First-principles data

## PtSe2, sheet
DFT-r2SCAN results
IP: 5.96 eV

## WS2, sheet
DFT-PBE results
IP: 5.69 eV

## CdI2, sheet
DFT-r2SCAN results
IP: 6.69 eV

## In3GaSe3S, sheet
HSE06@PBE results
remark: doubtful
IP: 6.36 eV

## ScTeCl, sheet, uniaxially strained by +2% along a shortest lattice vector
HSEsol results
IP: 7.57 eV

## NbReS4, sheet, in-plane strain: +4.8%, biaxial
DFT-r2SCAN results
IP: 5.68 eV

## ScTeI, sheet
DFT-HSE06 results
remark: doubtful
IP: 6.22 eV

## TiMo2S4Se2, sheet, in the TiSn2S4Se2 lattice
DFT-PBE results
remark: doubtful
IP: 5.81 eV

## GeSe, sheet, in-plane strain: -3%, biaxial
DFT-r2SCAN results
IP: 4.12 eV

## InGaSe3, sheet, ΔL/L_0 = +2% along the in-plane direction orthogonal to a shortest lattice vector, other dimensions clamped
DFT (LDA) results
remark: doubtful
IP: 6.39 eV

## ordered GeTe0.5Se0.5, sheet, uniaxially strained by +1% along a shortest lattice vector
RPBE results
remark: doubtful
IP: 4.31 eV

## TiSn2Se6, sheet
DFT-HSE06 results
remark: doubtful: the result may owe much to the strain of another method's geometry
IP: 6.02 eV

## CaH2O2, sheet, in-plane strain: +0.75%, biaxial
DFT (LDA) results
IP: 5.18 eV

## GeBrI, sheet, in-plane strain: +1%, biaxial
HSE06@PBE results
remark: doubtful
IP: 6.80 eV

## GaSbSe3, sheet
DFT-HSE06 results
remark: doubtful: the step to a band edge, which was taken from another method's bands, may not hold here
IP: 5.13 eV

## AlN, sheet
DFT-PBE results
IP: 5.30 eV

## SnGeRhVTe6, sheet
DFT-PBE results
remark: doubtful
IP: 4.78 eV

## ordered Cd0.5Zn0.5Cl2, sheet
PW91 results
IP: 7.93 eV

## MnBiSbSe4, sheet
LAK results
remark: doubtful
IP: 5.08 eV

## HfSTe, sheet, in-plane strain: +1%, biaxial
DFT-r2SCAN results
remark: doubtful
IP: 4.93 eV

## BiSbSe3, sheet
DFT-PBE results
IP: 5.53 eV

## Sn2Si4As3P3, sheet
DFT (LDA) results
IP: 5.52 eV

## Sb2Se3, sheet
DFT-PBE results
IP: 5.22 eV

## Bi3SbTe6, sheet, in-plane strain: -1.2%, biaxial
DFT-PBEsol results
IP: 5.14 eV